When Hf2O(PO4)2 in Cmce is calculated with r2SCAN + spin-orbit coupling, the spin splitting of the valence band is 0.00 meV, the linear-in-k valence-band spin-splitting parameter is 0.00 eV Å, the energy separation of the spin-split conduction bands is 0.00 meV and the conduction-band spin-splitting coefficient α is 0.00 eV Å.
When Sr<sub>3</sub>RhAu<sub>2</sub> in Pnma, orthorhombic is calculated with r2SCAN, the Fermi-level DOS projected onto Sr 4d orbitals (per eV per Sr atom) is 0.53, the Fermi-level DOS projected onto Rh 4d orbitals (per eV per Rh atom) is 0.64 and the Fermi-level DOS projected onto Au 5d orbitals (per eV per Au atom) is 0.068.
We ran r2SCAN on Pd<sub>6</sub>In<sub>2</sub>H in Fm-3m, cubic and found that its optical absorption per unit volume of a small spherical particle in water between 400 and 700 nm is 17 μm²/μm³ and its optical absorption per unit volume of a small spherical particle in water between 700 and 1350 nm is 3.3 μm²/μm³.
When LiPdPaTe<sub>3</sub> in P2<sub>1</sub>/m, monoclinic is calculated with r2SCAN+rVV10 shifted to the HSE06 gap, the theoretical E<sub>onset</sub> − E<sub>g</sub> is 0.38 eV, the absorption threshold for vertical transitions at α = 10 μm⁻¹ is 1.29 eV, the 589 nm absorption coefficient due to k-conserving transitions is 42 per μm and the limiting efficiency of a 0.5-micrometre-thick solar cell based on the direct absorption spectrum is 14.0 %.
When AuAsF6 in C2/c is calculated with r2SCAN, the energy spacing of the two uppermost valence bands is 0.00 eV.
When Ba2Mg3In4 in Cmce is calculated with r2SCAN, the Fermi-level DOS projected onto Ba 5d orbitals (per eV per Ba atom) is 0.75, the Fermi-level DOS projected onto In 5s orbitals (per eV per In atom) is 0.072 and the Fermi-level DOS projected onto In 5p orbitals (per eV per In atom) is 0.57.
We ran r2SCAN on NbV<sub>3</sub>W in C2/m, monoclinic and found that its elastic constant C<sub>46</sub> is -21.3 GPa.
When K₂WBr₄Cl₂ in C2/m is calculated with r2SCAN+U+rVV10, the effective mass of electrons at an angle of 21° to the normal of the ab plane is 3.4 m_e, the electron effective mass along the b axis is 6.0 m_e and the electron mass 2° off the [10−1] direction is 8.1 m_e.
We ran r2SCAN on Sm<sub>7</sub>VO<sub>4</sub>Se<sub>8</sub> in Pbam, orthorhombic and found that its hole effective mass along [001] is 8.1 m_e, its b-axis hole mass m<sub>h</sub>,b is 39 m_e and its a-axis hole mass m<sub>h</sub>,a is 46 m_e.
When La<sub>2</sub>PaN<sub>4</sub> in Pbam, orthorhombic is calculated with r2SCAN, the ΔH<sub>f</sub> is -1.57 eV/atom.
When Ba<sub>2</sub>Ni<sub>5</sub>Ga<sub>4</sub> in Fmmm, orthorhombic is calculated with r2SCAN, the 5p orbital population per Ba atom (occupied states) is 5.9, the centroid of the occupied Ba 5p PDOS (E<sub>F</sub> = 0) is -13.39 eV, the 3d orbital population per Ni atom (occupied states) is 8.9, the centroid of the occupied Ni 3d PDOS (E<sub>F</sub> = 0) is -1.77 eV, the 4s orbital population per Ga atom (occupied states) is 1.4 and the centroid of the occupied Ga 4s PDOS (E<sub>F</sub> = 0) is -6.55 eV.
We ran r2SCAN on Mg5RhAg4 in P4/mmm and found that its Fermi-level DOS projected onto Rh 4d orbitals (per eV per Rh atom) is 0.37 and its Fermi-level DOS projected onto Ag 4d orbitals (per eV per Ag atom) is 0.030.
We ran r2SCAN+rVV10 on C<sub>12</sub>H<sub>13</sub>CuNO<sub>3</sub> in P-1, triclinic and found that its net spin moment is 0.00 μB/atom.
When Pb5Zr4TiO15 in Cm is calculated with r2SCAN, the 3d orbital population per Ti atom (occupied states) is 2.0, the centroid of the occupied Ti 3d PDOS (E<sub>VBM</sub> = 0) is -3.03 eV, the 2p orbital population per O atom (occupied states) is 4.9 and the centroid of the occupied O 2p PDOS (E<sub>VBM</sub> = 0) is -2.18 eV.
When Zr<sub>5</sub>O<sub>2</sub>N<sub>5</sub> in C2/m, monoclinic is calculated with r2SCAN, the reflectance at a wavelength of 450 nm is 27 %, the reflectance at a wavelength of 550 nm is 23 %, the reflectance at a wavelength of 633 nm is 23 % and the reflectance at a wavelength of 650 nm is 23 %.
When Ba<sub>2</sub>Au<sub>3</sub>AlSn<sub>4</sub> in P-4m2, tetragonal is calculated with r2SCAN, the ε′(633 nm) is 1.7 and the imaginary part of the dielectric function at 633 nm is 20.
When Rb2LiNp3O12 in R-3m is calculated with r2SCAN + spin-orbit coupling, the spin splitting of the valence band is 0.00 meV, the linear-in-k valence-band spin-splitting parameter is 0.00 eV Å, the energy separation of the spin-split conduction bands is 0.00 meV and the conduction-band spin-splitting coefficient α is 0.00 eV Å.
When ZrFe<sub>5</sub>Si<sub>3</sub> in P4/mmm, tetragonal is calculated with r2SCAN, the Fermi-level DOS projected onto Zr 4d orbitals (per eV per Zr atom) is 0.64, the Fermi-level DOS projected onto Fe 3d orbitals (per eV per Fe atom) is 0.46 and the Fermi-level DOS projected onto Si 3p orbitals (per eV per Si atom) is 0.15.
When Rb<sub>2</sub>(O<sub>2</sub>)Br<sub>2</sub> in P-3m1, trigonal is calculated with r2SCAN+rVV10, the average Bader volume of Rb is 29.2 Å³, the average Bader volume of Br is 45.9 Å³ and the average Bader volume of O is 16.8 Å³.
We ran r2SCAN on Nb<sub>2</sub>Ru<sub>3</sub>Zn in Cmmm, orthorhombic and found that its ΔH<sub>f</sub> is -0.35 eV/atom.
When Ce<sub>3</sub>N<sub>2</sub>Te<sub>2</sub> in C2/m, monoclinic is calculated with HSE06, the largest unsigned sphere-projected magnetic moment among cerium sites is 0.93 μB.
When Cd<sub>2</sub>FeI<sub>6</sub> in C2/m, monoclinic is calculated with r2SCAN+U+rVV10, the d<sub>NN</sub>(Fe–I) is 2.87 Å and the d<sub>NN</sub>(Cd–I) is 2.98 Å.
We ran r2SCAN on InGa<sub>2</sub>CrS<sub>6</sub> in C2/c, monoclinic and found that its net spin moment is 0.00 μB/atom.
When C17H11N5O2 in P-1 is calculated with r2SCAN + spin-orbit coupling, the spin splitting of the valence band is 0.00 meV, the linear-in-k valence-band spin-splitting parameter is 0.00 eV Å, the energy separation of the spin-split conduction bands is 0.00 meV and the conduction-band spin-splitting coefficient α is 0.00 eV Å.
When Fe<sub>15</sub>O<sub>16</sub> in C2/m, monoclinic is calculated with r2SCAN+U, the 3d orbital population per Fe atom (occupied states) is 6.1, the centroid of the occupied Fe 3d PDOS (E<sub>VBM</sub> = 0) is -4.13 eV, the 2p orbital population per O atom (occupied states) is 5.2 and the centroid of the occupied O 2p PDOS (E<sub>VBM</sub> = 0) is -4.47 eV.
We ran r2SCAN on Sr<sub>3</sub>RhCmO<sub>6</sub> in R-3c, rhombohedral and found that its total moment μ<sub>tot</sub> is 0.00 μB per formula unit.
We ran r2SCAN+rVV10 on Ba4SbI3 in P2/c and found that its Fermi-level DOS projected onto Ba 5d orbitals (per eV per Ba atom) is 0.84, its Fermi-level DOS projected onto Sb 5s orbitals (per eV per Sb atom) is 0.002, its Fermi-level DOS projected onto Sb 5p orbitals (per eV per Sb atom) is 0.084 and its Fermi-level DOS projected onto I 5p orbitals (per eV per I atom) is 0.041.
When Ca3Pt in Cmcm is calculated with r2SCAN+rVV10 (remark: metallic, and in good metals electrons carry most of the heat), the bulk/shear modulus ratio is 1.86, the longitudinal sound velocity v<sub>L</sub> is 3.47 km s⁻¹, the transverse wave speed c<sub>T</sub> is 1.94 km s⁻¹, the average speed of sound is 2.16 km s⁻¹, the Debye temp. is 207 K and the minimum phonon thermal conductivity is 0.42 W m⁻¹ K⁻¹.
When GaAlGe in F-43m, cubic is calculated with r2SCAN, the density is 4.73 g/cm3.
We ran r2SCAN+rVV10 on RbTlSe in P3m1, trigonal and found that its theoretical smallest direct gap is 1.83 eV and its theoretical E<sub>gap</sub> with SO coupling is 1.50 eV.
When BaNiSn in P2<sub>1</sub>/c, monoclinic is calculated with r2SCAN, the bare Drude plasma energy is 1.63 eV, the lowest unscreened intraband plasma energy over electric-field directions is 1.47 eV, the lowest volume plasmon energy E<sub>p</sub> is 10.69 eV, the fraction of incident sunlight absorbed by an opaque specimen is 50 %, the daylight transmittance of a 10 nm film is 36 % and the bandwidth of hyperbolic dispersion is 0.00 eV.
When CsAg<sub>2</sub>ReBr<sub>8</sub> in P-1, triclinic is calculated with r2SCAN+rVV10, the theoretical E<sub>g</sub> is 0.00 eV.